Computed values

An Ag substitutional on Pd in ZrRhPdAu (space group Pmmm) (1 out of 8) was studied in PBEsol, where its ΔE$_{sub}$ equals 1.67 eV.